DFT results

At the r2SCAN level, TiFeAl2 (space group F-43m) (at 300 K) shows a third- to second-order force ratio F_3/F_2 in percent at classical thermal displacements of 13, a Γ_4ph as a percentage of Γ_total for heat-carrying phonons of 4 and a coherences' conductivity κ_C as a percentage of total lattice thermal conductivity of 3.
According to HSE06 + SOC, conduction electrons in tetragonal TiSb2 (space group I4/mcm, #140) has a largest ratio of power factor to scattering time at 300 K of 3.8 ×10¹⁰ W/(m K² s), a largest ratio of power factor to scattering time at 600 K of 16 ×10¹⁰ W/(m K² s) and a largest ratio of power factor to scattering time at 900 K of 29 ×10¹⁰ W/(m K² s).
At the HSE06 + SOC level, holes in the valence band of monoclinic CaAg2MgF6 (space group P21/c, #14) (remark: The holes are so heavy that they may hop rather than move in bands, which the calculation assumes) shows a largest ratio of power factor to scattering time at 300 K of 4.3 ×10¹⁰ W/(m K² s), a largest ratio of power factor to scattering time at 600 K of 3.6 ×10¹⁰ W/(m K² s) and a largest ratio of power factor to scattering time at 900 K of 3.4 ×10¹⁰ W/(m K² s).
At the r2SCAN level, trigonal BaGa2H2 (space group P-3m1, #164) shows an rms atomic displacement of barium per Cartesian direction at 0 K of 0.040 angstrom, an rms atomic displacement of gallium per Cartesian direction at 0 K of 0.044 angstrom and an rms atomic displacement of hydrogen per Cartesian direction at 0 K of 0.138 angstrom.
At the HSE06 + SOC level, holes in the valence band of tetragonal NaMgAs (space group P4/nmm, #129) shows a S (900 K, doping 1e+18 cm⁻³) of 733 uV/K, a S (900 K, doping 1e+19 cm⁻³) of 535 uV/K, a S (900 K, doping 1e+20 cm⁻³) of 339 uV/K and a S (900 K, doping 1e+21 cm⁻³) of 156 uV/K.
According to r2SCAN, cubic CaY2O4 (space group Fd-3m, #227) (600 K) has a lattice thermal conductivity κ_L of 7.7 W m⁻¹ K⁻¹, a κ_L (isotopically pure) of 7.7 W m⁻¹ K⁻¹, a lattice thermal conductivity at a grain size of 100 nm of 4.6 W m⁻¹ K⁻¹, a lattice component of thermal diffusivity of 3.1 mm²/s, a C_V of 2.49 MJ/(m³ K) and a heat-capacity-weighted anharmonic phonon linewidth as a percentage of frequency of 3.0.
At the r2SCAN level, hexagonal YbIn2 (space group P63/mmc, #194) shows a resistivity at 300 K with current parallel to a of 16 μΩ cm and a resistivity ρ_c at T = 300 K of 37 μΩ cm.
At the r2SCAN level, rhombohedral SrAl2As2O7 (space group R32, #155) shows an ω_LO,max of 1087 cm-1.